crystal, case, method, remark, result
"a rearranged form of bare C54-TiSi2(001), after adsorbing 5.1 Cl per nm²", 1.57 nm² cell, r2SCAN+rVV10, "a rebuilt layer, which a real surface needn't reach", "mean Bader charge before the modification (surface Ti bonded to 1 Cl of the added atoms) 1.25 e; mean Bader charge after the modification (surface Ti bonded to 1 Cl of the added atoms) 1.44 e; mean length of the intact back bonds to Si, Ti before the modification (surface Ti bonded to 1 Cl of the added atoms) 2.634 Å; mean length of the intact back bonds to Si, Ti after the modification (surface Ti bonded to 1 Cl of the added atoms) 2.761 Å"
"Si(100)-(2×1) with one OH and one H on each dimer, all OH on the same side of the dimer row, after replacing 1.7 OH per nm² by Cl", 1.18 nm² surface cell, r2SCAN+rVV10, -, mean Bader charge before the modification (surface Si bonded to 1 Cl of the added atoms) 0.78 e; mean Bader charge after the modification (surface Si bonded to 1 Cl of the added atoms) 0.55 e; mean length of the intact back bonds to Si before the modification (surface Si bonded to 1 Cl of the added atoms) 2.378 Å; mean length of the intact back bonds to Si after the modification (surface Si bonded to 1 Cl of the added atoms) 2.375 Å
"fluorinated (010) face of β-phase Ga2O3 in a rearranged configuration with both terminal and bridging F atoms, after adsorbing 5.8 molecules of HF per square nanometer", 1.37 nm² surface cell, r2SCAN+rVV10, "a rebuilt layer, which a real surface needn't reach", mean Bader charge before the modification (lifted surface Ga bonded to 2 F of the added atoms) 2.08 e; mean Bader charge after the modification (lifted surface Ga bonded to 2 F of the added atoms) 2.19 e; mean length of the intact back bonds to F before the modification (lifted surface Ga bonded to 2 F of the added atoms) 1.954 Å; mean length of the intact back bonds to F after the modification (lifted surface Ga bonded to 2 F of the added atoms) 1.918 Å
a-Al2O3 with surface OH (rearranged structure) after OH → F exchange at 0.9 sites/nm², 1.11 nm² surface cell, r2SCAN+rVV10, one patch of a glass that a learned potential made, mean Bader charge before the modification (surface Al bonded to 1 F of the added atoms) 2.57 e; mean Bader charge after the modification (surface Al bonded to 1 F of the added atoms) 2.58 e; mean length of the intact back bonds to O before the modification (surface Al bonded to 1 F of the added atoms) 1.824 Å; mean length of the intact back bonds to O after the modification (surface Al bonded to 1 F of the added atoms) 1.818 Å
"α-quartz SiO2(0001) with 9.7 geminal silanols per nm², after replacing 9.7 OH per nm² by Cl", 1.44 nm² surface cell, r2SCAN+rVV10, "a rebuilt layer, which a real surface needn't reach", mean Bader charge before the modification (surface Si bonded to 2 Cl of the added atoms) 3.35 e; mean Bader charge after the modification (surface Si bonded to 2 Cl of the added atoms) 3.22 e; mean length of the intact back bonds to O before the modification (surface Si bonded to 2 Cl of the added atoms) 1.619 Å; mean length of the intact back bonds to O after the modification (surface Si bonded to 2 Cl of the added atoms) 1.612 Å
Al(111) + 7.3 S/nm² (adsorbed on the bare surface), 0.83 nm² surface cell, r2SCAN+rVV10, "a rebuilt layer, which a real surface needn't reach", mean Bader charge before the modification (lifted surface Al bonded to 4 S of the added atoms) 0.01 e; mean Bader charge after the modification (lifted surface Al bonded to 4 S of the added atoms) 2.35 e; mean length of the intact back bonds to Al before the modification (lifted surface Al bonded to 4 S of the added atoms) 2.820 Å; mean length of the intact back bonds to Al after the modification (lifted surface Al bonded to 4 S of the added atoms) 3.218 Å
"Si0.5Ge0.5(100)-(2×1) bearing one H on each dimer atom, following adsorption of 0.8 HCl per square nanometre", 1.23 nm² surface cell, r2SCAN+rVV10, "a rebuilt layer, which a real surface needn't reach; one random arrangement of the alloy", "mean Bader charge before the modification (surface Si bonded to 1 Cl of the added atoms) 0.86 e; mean Bader charge after the modification (surface Si bonded to 1 Cl of the added atoms) 0.82 e; mean length of the intact back bonds to Ge, Si before the modification (surface Si bonded to 1 Cl of the added atoms) 2.394 Å; mean length of the intact back bonds to Ge, Si after the modification (surface Si bonded to 1 Cl of the added atoms) 2.399 Å"
hydroxylated anatase TiO2(001) with 4.7 terminal OH/nm² after adsorption of 4.7 HF/nm², 1.28 nm² surface cell, r2SCAN+rVV10, "a rebuilt layer, which a real surface needn't reach", mean Bader charge before the modification (surface O bonded to 1 H of the added atoms) -1.16 e; mean Bader charge after the modification (surface O bonded to 1 H of the added atoms) -1.21 e; mean length of the intact back bonds to Ti before the modification (surface O bonded to 1 H of the added atoms) 1.796 Å; mean length of the intact back bonds to Ti after the modification (surface O bonded to 1 H of the added atoms) 1.838 Å